Q: What does r²SCAN with HSE06's shift give for a-Ge₀.₀₅Si₀.₀₅Te₀.₇S₀.₂ (remark: a learned potential made the glass)?
A: The refractive index at 1550 nm is 4.139.

Task: estimate the r²SCAN+rVV10 result for a-Ti₀.₅₆Nb₀.₃Bi₀.₁₄O₂.₀₈ (remark: a learned potential made the glass).
Answer: density 4.985 g/cm³, Young's modulus 100 GPa, mean coordination of the cations 5.84, mean bond length 2.028 Å and formation energy -2.93 eV/atom